## OH-terminated amorphous SiO2 (4.1 OH nm⁻²), reaction [C5H9O2]* + HfCp(NMe2)3 → NMe2* + [C5H9O2]Hf(C5H5)(NMe2)2 (HfCp(NMe2)3 = (cyclopentadienyl)tris(dimethylamido)hafnium) at a full inhibitor layer of pivalic acid (bound by tBuCOOH + OH* → C5H9O2* + H2O; 2.8 per nm²), 1.45 nm² cell, gas at 10 Pa
transition-state theory on optB88-vdW//r2SCAN+rVV10 results
remark: not checked against measurements; a spectator ligand has slipped on or left its metal; one patch of a glass that a learned potential made; the slab has a lower form; with estimated vibrations
log10 of the net rate per site in s⁻¹ at 150 °C, ignoring competing reactions: -20.6
log10 of the net rate per site in s⁻¹ at 250 °C, ignoring competing reactions: -17.8
log10 of the net rate per site in s⁻¹ at 350 °C, ignoring competing reactions: -15.9

## non-crystalline In–Ga–Zn oxide with [In]:[Ga]:[Zn] = 1:1:2, O atom (bonded to 2 In and 1 Zn at 1.95 to 2.14 Å), defect-free, quenched sample 3
r²SCAN results
remark: such values missed their lab check; a learned potential made the glass
¹⁷O QCC (C_Q): 3.99 MHz
electric field gradient asymmetry parameter: 0.61

## the reaction Al(CH3)2(Cp)* → Al(CH3)2* + (Cp)* on Al-terminated Al3Ta(110)
r2SCAN+rVV10//rev-vdW-DF2 results
remark: this method puts whole depositions too far uphill
energy change of the surface reaction, each species adsorbed on its own: 0.20 eV

## epitaxial W strained to the in-plane lattice of Pd(100)
rev-vdW-DF2 results
remark: the same calculation in r2SCAN+rVV10 missed its lab check on wetting
differential formation energy per atom of monolayer 1, unstrained bulk metal reference (wetting if negative): 1.03 eV
energy per atom to add ML 2, referenced to strain-free bulk metal: 0.01 eV
energy per atom to add ML 3, referenced to strain-free bulk metal: 0.48 eV
formation energy of the first monolayer per unit area, from the bulk metal and the bare substrate: 2.16 J/m2
average energy per atom to desorb the whole first monolayer as free atoms: 7.70 eV
burial energy per atom of the first monolayer, below the substrate's top layer: -1.45 eV

## Ni6Si2B [P-62m], r2SCAN structure
PBEsol + Boltzmann transport with a constant mean free path results
remark: the same calculation in r2SCAN missed its lab check; so anisotropic that a polycrystal's value can lie far from the mean
ordinary low-field Hall coefficient R_H for B ∥ a at 295 K (negative for electrons): 2.13 ×10⁻¹⁰ m³/C
normal Hall coefficient at 295 K in a weak magnetic field parallel to c (negative for n-type conduction): -2.09 ×10⁻¹⁰ m³/C
directional mean of the ordinary Hall coefficient for ω_cτ ≪ 1 at 295 K (R_H < 0 for electrons): 0.724 ×10⁻¹⁰ m³/C

## OCH(O)NCHO* dissociation into NCHO* and HCOO* on Cu(111)
RPBE//rev-vdW-DF2 results
barrier height from the adsorbed reactant to the transition state: 0.40 eV

## amorphous In-Ga oxide (In:Ga = 3:1), H atom (neighbours In at 1.82 Å (which has 5 O), In at 1.86 Å (4 O); nearest O at 2.49 and 2.58 Å) at interstitial H (charge -1; as H on metal; nearest metals In at 1.8 Å, In at 1.9 Å, Ga at 3.1 Å, In at 3.2 Å and In at 3.4 Å)
LAK on r2SCAN geometries results
remark: such values missed their lab check, which had only other elements; a learned potential made the glass; usually not the lowest form at this charge; includes a lasting rearrangement of the glass
²H NMR quadrupolar coupling parameter C_Q: 0.083 MHz
electric field gradient asymmetry parameter: 0.12

## CH3CH(C)OH* dissociation into CH3CHC* and OH* on Co(0001)
RPBE//rev-vdW-DF2 results
barrier height from the adsorbed reactant to the transition state: 0.83 eV